r2SCAN+rVV10//rev-vdW-DF2 predicts that the reaction CoH(PF3)4(g) + 1/2 Si2H6(g) → CoSi(s) + 4 PF3(g) + 2 H2(g) (remark: this method missed its lab check, putting depositions too far uphill) has an electronic contribution to the reaction energy of 1.59 eV, a free energy of reaction, ΔGr, at 200 °C and a partial pressure of 1 bar for each gas of -1.81 eV, a free energy of reaction, ΔGr, at 300 °C and a partial pressure of 1 bar for each gas of -2.45 eV and a free energy of reaction, ΔGr, at 400 °C and a partial pressure of 1 bar for each gas of -3.07 eV.
scalar-relativistic r2SCAN gives the Rh + Hg system (two neutral atoms in free space) (lowest electronic state found, positive when Hg carries the partial positive charge) a net electric dipole at a pair distance of 1.5 Å of -0.76 D, a net electric dipole at a pair distance of 1.6 Å of -0.83 D, a net electric dipole at a pair distance of 1.8 Å of -0.84 D, a net electric dipole at a pair distance of 2 Å of -0.67 D, a net electric dipole at a pair distance of 2.2 Å of -0.63 D and a net electric dipole at a pair distance of 2.4 Å of -0.64 D.
harmonic transition-state theory on RPBE//rev-vdW-DF2 predicts that the elementary step *N₂H₄ → 2 *NH₂ on Mo(110) in the presence of 2.7 preadsorbed CH₂CHCH₂ species per nm² (slab area 1.12 × 10⁻¹⁴ cm² per cell) (remark: any barrier to entering the layer is left out) has a log10 γ (reaction probability per gas-phase collision with the surface, no blocking by the layer, 300 °C) of -3.6.
r2SCAN gives CrB-type yttrium monosilicide (remark: not checked against measurements) a ħ²ω_p² (Drude, E ∥ a) of 4.18 eV², a squared Drude plasma frequency (ħω_p)² along b of 8.03 eV² and a (ħω_p,c)² of 30.8 eV².
transition-state theory on r2SCAN+rVV10 predicts that the etch step PF3(g) → F (on 1 Al) + PF2 (on 1 Al and 1 O) (PF3 breaking its P-F bond) on α-Al₂O₃ (0001) surface without adsorbates (simulation box with 1.37 nm² in-plane area) (remark: not checked against measurements) has a log10(r/s⁻¹) for barrier crossing per vacant site from the gas at 1 Torr and 600 °C of 3.5, a log10 of the rate constant in s⁻¹ for reaction from the adsorbed state at 25 °C of 7.0, a log10 of the rate constant in s⁻¹ for reaction from the adsorbed state at 250 °C of 9.0 and a log10 of the rate constant in s⁻¹ for reaction from the adsorbed state at 600 °C of 10.1.
ωB97M-V//ωB97X-D3(BJ) gives the gas-phase dissociation Hf(vinyl)(OMe)3 → Hf(OMe)3 + C2H3 (remark: not checked against measurements) a bond dissociation energy (BDE) at 0 K of 3.78 eV.
rev-vdW-DF2 predicts that SiH2OC(CH3)(CHC(CH3)(O)) adsorbed on Ni/Si-terminated NiSi(010) (axes b < a < c) (remark: this method missed its lab check; some starts fell apart, so it may be short-lived) has a ΔEf [CH₄(g)/H₂O(g)/SiH₄(g)/H₂(g) reference] of 1.84 eV.
r2SCAN gives Mg solute atom at an Ga lattice site near the I2 SF on (0001) of gallium nitride (P6₃mc, No. 186) (q = -1) (remark: not checked against measurements) a dopant segregation energy at the site closest to the fault plane, taken from the side of the polar fault with the lower dopant energy, negative values meaning segregation is favored of 0.141 eV and a dopant segregation energy at the most favorable site near the fault, taken from the side of the polar fault with the lower dopant energy, negative values meaning segregation is favored of 0.057 eV.
transition-state theory on optB88-vdW//r2SCAN+rVV10 predicts that (cyclopentadienyl)tris(dimethylamido)hafnium adsorbed on a full inhibitor layer of pivalic acid (bound by tBuCOOH + OH* → C5H9O2* + H2O; 2.8 per nm²), less one molecule per cell, on amorphous SiO2 with 4.1 OH per nm² (1.45 nm² cell, gas at 10 Pa) (remark: not checked against measurements; one patch of a glass that a learned potential made; the slab has a lower form; with estimated vibrations) has a log10 of the equilibrium site occupancy (fraction of sites) by the intact molecule at 250 °C, neglecting reactions of -2.7.
r2SCAN gives an O atom (bonded to 2 In and 1 Zn; 2.81 Å from the defect) at an O vacancy holding one H (charge -1; as H on metal; the missing O was bonded to 1 In, 1 Ga and 1 Zn; nearest metals Zn at 2.0 Å, In at 2.1 Å, Ga at 2.2 Å, Ga at 2.6 Å and Ga at 2.9 Å) in amorphous InGaZnO₄ (remark: such values missed their lab check; a learned potential made the glass; it may ionize in a larger cell; metals trap two of the electrons, and in HSE06 such forms are almost never as stable as charge +1) a C_Q(¹⁷O) of 5.41 MHz and a quadrupolar asymmetry parameter ηQ of 0.60.
r2SCAN+rVV10//rev-vdW-DF2 predicts that the reaction Ti(N(CH3)2)(Cp)* → Ti(Cp)* + N(CH3)2* on Al-terminated γ-TiAl(110) (remark: this method puts whole depositions too far uphill; the energy of spin polarization is rev-vdW-DF2's; the slab's lower magnetic state isn't used) has a reaction energy E_rxn, non-interacting separate adsorbates of 0.22 eV.
rev-vdW-DF2//r2SCAN+rVV10 predicts that the reaction Hf(CH3COO)2* + 2 F* → Hf vacancy + HfF2(CH3COO)2(g) at a top Hf atom (originally bonded to already come out onto the surface, 6.3 Å from its site, and has 6 F) on m-HfO₂(1̄11) fluorinated to 18.3 F per nm² (rebuilt surface geometry, in-plane cell area 1.31 nm²) (remark: not checked against measurements; crowded by its periodic images; the surface has many rebuilt forms, and lower ones may exist; the surface is metastable, as it has a lower form) has an energy cost of releasing the etch product from the surface into the gas phase of 2.99 eV.
HSE06 gives a Rh atom occupying a Si lattice site (Rh(Si)) in GeSi₃ (P4̄m2, No. 115) (ordered alloy, 1c site with 4 Si nearest neighbors at an average distance of 2.36 Å) (remark: unreliable, as a larger cell changes the relaxation energy greatly; this method missed its lab check on levels) a relaxation energy E_rel (electron capture, initial charge +1) of 0.21 eV and a ⟨ħω⟩ (e⁻ capture, initial q = +1) of 27 meV.
transition-state theory on HSE06-D3(BJ)//r2SCAN+rVV10 gives the reaction nPrCOOH → C4H7O2* + H* (by O-H scission, opening one of the surface's Si-N bonds; nPrCOOH = butanoic acid) on amorphous Si3N4 with 4.3 NH2 and 4.3 NH per nm² (1.16 nm² cell, gas at 10 Pa) (remark: r2SCAN+rVV10 missed its lab check on sticking probabilities; its edge-sharing tetrahedra may be unusually reactive; one patch of a glass that a learned potential made; the slab has a lower form; with estimated vibrations) a base-10 logarithm of the unimolecular rate constant from the adsorbed state in s⁻¹ at 250 °C of 8.3.
PBEsol gives Nb₂Be₁₇ (R3̄m, No. 166) (r2SCAN lattice parameters and atomic positions) a product of bulk resistivity and electron mean free path for current along a, with constant mean free path of 15.8 ×10⁻¹⁶ Ω m², a ρ₀λ product along c (constant mean free path approximation) of 14.1 ×10⁻¹⁶ Ω m² and a resistivity times electron mean free path (same λ for all states, from the directional mean of the conductivity) of 15.2 ×10⁻¹⁶ Ω m².
HSE06 on r2SCAN geometries gives a Zn atom (bonded to 4 O; to 5 O without the defect; 3.13 Å from the defect) at interstitial H (charge -1; as H on metal; nearest metals Ga at 1.6 Å, Ga at 2.0 Å, Zn at 2.6 Å, Zn at 3.1 Å and In at 3.3 Å) in amorphous multicomponent oxide with In, Ga and Zn cations in a mole ratio of 2:1:3 (remark: such values missed their lab check; a learned potential made the glass; usually not the lowest form at this charge) a zinc-67 quadrupolar coupling C_Q of 47.8 MHz.